Calculated properties

| Crystal | System | Theory | Remark | Result |
|---|---|---|---|---|
| Si(100)-(2×1), with one H on each dimer atom, carrying the product of Si-H* + Ru(C6H6)(chd) → Si-Ru(C6H6)(chd·H)* | reaction Ru(C6H6)(chd·H)* + H2 → RuH(C6H6)* + chd·H2, 1.18 nm² cell, gas at 10 Pa | transition-state theory on optB88-vdW//r2SCAN+rVV10 | not checked against measurements; a higher saddle may lie on the way; a lower path may exist; the saddle covers only part of the step | log10 of the net rate per site in s⁻¹ at 150 °C, ignoring competing reactions -6.4; log10 of the net rate per site in s⁻¹ at 250 °C, ignoring competing reactions -4.4; log10 of the net rate per site in s⁻¹ at 350 °C, ignoring competing reactions -3.0; log10 of the net rate per site in s⁻¹ at 450 °C, ignoring competing reactions -2.0 |
| bare Mo(110) | reaction MoF6 → MoF4* + F* + F* at a full inhibitor layer of (dimethylamino)trimethylsilane (bound by SiMe3(NMe2) → SiC5H14N* + ½ H2; 2.0 per nm²), 1.54 nm² cell | r2SCAN+rVV10 | other bonds change too; the inhibitors move aside, over an unknown barrier | minimum reacting Mo-F separation at the transition state among 3 2.15 angstrom; reacting Mo-F distance at the transition state, longest of 3 2.57 angstrom; transition-state Mo–Mo separation at the reaction centre 2.80 angstrom |
| bare Ru(0001) surface | RuO4 adsorbed on a full inhibitor layer of octylphosphonic acid (bound by OctPO3H2 → PC8H18O3* + ½ H2; 5.7 per nm²), A = 1.57 nm² per cell | transition-state theory on r2SCAN+rVV10 | not checked against measurements; with estimated vibrations | Arrhenius activation energy E$_{a}$,des for desorption of the intact molecule, T = 250 °C 0.83 eV; log10 of the prefactor of molecular desorption in s⁻¹ at 250 °C 15.4; 150 °C rate constant for desorption as the intact molecule, as log10(k/s⁻¹) 5.5; 250 °C rate constant for desorption as the intact molecule, as log10(k/s⁻¹) 7.4; 350 °C rate constant for desorption as the intact molecule, as log10(k/s⁻¹) 8.7 |
| a-HfO$_{2}$ with a surface OH coverage of 6.7 per nm² | (cyclopentadienyl)tris(dimethylamido)zirconium adsorbed on a full inhibitor layer of aniline (bound by aniline + OH* → C6H6N* + H2O; 4.2 per nm²), less one molecule per cell,, A = 1.19 nm² per cell | HSE06-D3(BJ)//r2SCAN+rVV10 | not checked against measurements; one patch of a glass that a learned potential made | ΔE$_{ads}$ for the molecularly adsorbed state (negative = stable) -0.87 eV |
| bare Cu(111) surface | reaction C2H5S2* → C2H5S* + S* at a full inhibitor layer of 1,2-ethanedithiol (bound by ethanedithiol → C2H5S2* + ½ H2; 6.1 per nm²), A = 1.48 nm² per cell | transition-state theory on rev-vdW-DF2//r2SCAN+rVV10 | r2SCAN+rVV10 missed its lab check on layers' densities and losses; a surface atom is also pulled from its site; with estimated vibrations | log10 k$_{fwd}$ (k$_{fwd}$ in s⁻¹) at 250 °C 3.1 |
| W(110) + (2×1)-O(3-fold hollow) at θ = 1/2 | reaction [C2H6N]* + HfCl4 → Cl* + [C2H6N]HfCl3* at a full inhibitor layer of (dimethylamino)trimethylsilane (bound by SiMe3(NMe2) → SiC3H9* + C2H6N*; 1.2 per nm²), supercell area 1.70 nm², p$_{gas}$ = 10 Pa | transition-state theory on rev-vdW-DF2//r2SCAN+rVV10 | not checked against measurements; a higher saddle may lie on the way; an unconfirmed saddle; other bonds change too; with estimated vibrations | activation energy for reaction out of the adsorbed state from the Arrhenius equation at 250 °C 1.18 eV; log10 of the surface reaction rate constant relative to the adsorbed state, k in s⁻¹, T = 250 °C 1.8; lg(k$_{rev}$/s⁻¹), T = 250 °C 0.0; log10 of the forward turnover frequency in s⁻¹ at 250 °C, neglecting the reverse reaction 1.0 |
| bare TiN(100) | reaction RuCpEt(CO)2 → Ru(C5H5)(CO)2* + Et* (RuCpEt(CO)2 = dicarbonyl(cyclopentadienyl)(ethyl)ruthenium), 1.16 nm² cell, gas at 10 Pa | transition-state theory on optB88-vdW//r2SCAN+rVV10 | r2SCAN+rVV10 missed its lab check on sticking probabilities; a structure isn't fully relaxed | log10 of the net rate per site in s⁻¹ at 150 °C, ignoring competing reactions 0.6; log10 of the net rate per site in s⁻¹ at 250 °C, ignoring competing reactions 2.4; log10 of the net rate per site in s⁻¹ at 350 °C, ignoring competing reactions 1.9; log10 of the net rate per site in s⁻¹ at 450 °C, ignoring competing reactions 0.2 |
| SiC (4H polytype, (0001) surface, one H bound to each top Si) | reaction Si-H* + Mo(PhEt)2 → Si-Mo(PhEt)(PhEt·H)* (Mo(PhEt)2 = bis(ethylbenzene)molybdenum), A = 0.98 nm² per cell | r2SCAN+rVV10 | not checked against measurements; a structure isn't fully relaxed; on the hexagonally stacked one of this polytype's two terraces; other bonds change too | reaction energy from the separated reactants to the adsorbed products 2.39 eV |
| amorphous SiO$_{2}$ carrying chemisorbed O-Co(CO)$_{2}$* (from CoCp(CO)2 + O-H*, CpH eliminated), 4.1 OH per nm² | reaction Co(CO)2* + H2 → CoH(CO)2* + H* (with that H on an atom that held the fragment), A = 1.45 nm² per cell | rev-vdW-DF2//r2SCAN+rVV10 | not checked against measurements; one patch of a glass that a learned potential made; other bonds change too; the precursor's own reaction is doubtful; the slab has a lower form | reaction energy from the separated reactants to the adsorbed products 0.21 eV |
| amorphous Al2O3 with 7.2 F per nm² | reaction Hf(NEtMe)4 → Hf(NEtMe)3* + NEtMe* (Hf(NEtMe)4 = tetrakis(ethylmethylamido)hafnium), 2.22 nm² cell, gas at 10 Pa | transition-state theory on optB88-vdW//r2SCAN+rVV10 | r2SCAN+rVV10 missed its lab check on sticking probabilities; one patch of a glass that a learned potential made; the slab has a lower form | lg(k$_{rev}$/s⁻¹), T = 250 °C -6.8; log10 of the reaction probability at 250 °C 0.0 |